DFT results

orthorhombic As4Se3O4 (space group Amm2, orthorhombic) | DFT (r2SCAN) | volume 17 Å³/atom
Zr4IrGa (space group I422), neutral Ga vacancy, 24-atom cell, from the pure elements | rev-vdW-DF2 (remark: doubtful: it includes the strain energy of another functional's geometry) | formation energy 2.6 eV
tetragonal BaZn2AlSn(100) slab (space group I4mm, tetragonal), 11.5 Å slab | DFT-PBEsol | work function 3.6 eV
spinel manganese dioxide(001) slab, 4.0 Å slab | hybrid DFT (HSE06) (remark: not the ground state) | largest spin moment on one atom 2.680 μB
monoclinic SnZr2MoS8 (space group C2/m, monoclinic) | DFT-PBEsol | density of states within about 0.4 eV of the Fermi level 0.386 states/eV per atom
tetragonal YRhBi2(100) slab (space group P4/nmm, tetragonal), 6.8 Å slab | DFT (LDA) | density of states within about 0.2 eV of the Fermi level 0.465 states/eV per atom
Hf4ZrSe5Te5 (space group P3m1), neutral Se vacancy (site 3 of 5), 45-atom cell | r2SCAN+D3(BJ) | density of states within about 0.4 eV of the Fermi level 0.300 states/eV per atom
Ge2HfTiO6 (space group R3m) | hybrid DFT (HSE06) | computed band gap 3.5 eV
hexagonal W3MoS2Se6 (space group P-6m2, hexagonal), I_S defect, 1/6 substitution | r2SCAN+D3(BJ) | lattice constant a 3.274 Å | lattice constant c 26.13 Å | mean distance from the doped site to its 3 nearest neighbours 2.814 Å | change in volume per atom 1.868 %
monoclinic SnGe5(010) slab (space group P2_1/m, monoclinic), 4.1 Å slab, dangling bonds saturated with H | DFT (r2SCAN) | distance between the film's outermost nuclei other than H 2.260 Å | shortest distance between two atoms other than H 2.422 Å
HfTi3Au4 (space group Fmm2) | hybrid DFT (HSE06) | volume 18 Å³/atom
Zr4GaSi, (101)-oriented film, thickness ≈ 8 Å, indices referred to the ordered cell, Al substituted for the outermost Ga | optPBE-vdW | work function 3.7 eV
monoclinic Pt3Se4Te2 (space group Cm, monoclinic), two-dimensional crystal, 2 ML | r2SCAN+D3(BJ) | computed smallest direct gap 0.376 eV
triclinic TaMoCo3Al7 (space group P1, triclinic), Pb_Al defect (next to 10 Al, 1 Mo and 1 Ta), 1/21 substitution | optB88-vdW | density of states within about 0.4 eV of the Fermi level 0.708 states/eV per atom
thortveitite-type scandium pyrogermanate, Er_Sc defect, 1/6 substitution | DFT-PBEsol | lattice constant a 6.595 Å | lattice constant b 8.694 Å | lattice constant c 4.895 Å | mean distance from the doped site to its 6 nearest neighbours 2.302 Å | change in volume per atom 0.598 %
trigonal KNaCd2Sb2 (space group P-3m1, trigonal), Cs_K defect, 1/4 substitution | r2SCAN+D3(BJ)-ATM+SOC (remark: doubtful: it includes the strain energy of another functional's geometry) | substitution energy -0.1 eV
orthorhombic Fe3RuCoNi2 (space group Amm2, orthorhombic) | PET-OMat-S (machine-learned potential) (remark: doubtful: the cell and its end members may not have kept one structure) | energy of mixing from Fe4CoNi2 and Ru4CoNi2 in the Fmm2 structure 52.55 meV/atom
trigonal Th2NAsO (space group P3m1, trigonal), P_N defect, 1/6 substitution | DD-RSH-CAM | computed widest gap near the Fermi level 1.701 eV | computed gap between filled and empty levels 1.701 eV
rhombohedral Cs6BiSbTe6 (space group R3m, rhombohedral) | B3LYP | computed band gap 2.2 eV
monoclinic In2GaPAs2 (space group Pm, monoclinic), Sn_As defect (site 4 of 4), 1/8 substitution | DFT (r2SCAN) (remark: doubtful: the moment doesn't fit the electron count, so bands are partly filled on this k-mesh) | computed gap between filled and empty levels 0.000 eV
tetragonal Sc2MoO6(001) slab (space group P4_2/mnm, tetragonal), 9.3 Å slab | hybrid DFT (HSE06) | mean distance to the nearest neighbour 1.911 Å | distance between the film's outermost nuclei 7.505 Å | shortest distance between two atoms 1.823 Å
orthorhombic Cs2PtSSe (space group Imm2, orthorhombic), neutral S_Se defect, 35-atom cell, chemical potentials of the pure elements | PET-OMat-S (machine-learned potential) | formation energy 0.0 eV
Ti2NbRu3 (space group P4/mmm), (110) surface, 8.7 Å film | DFT-PBEsol | density of states within about 0.2 eV of the Fermi level 0.701 states/eV per atom
cubic strontium titanate (space group Pm-3m, cubic), Mg_Ti defect, 1/7 substitution | MACE-MPA-0+D3(BJ) (machine-learned potential) | substitution energy 5.3 eV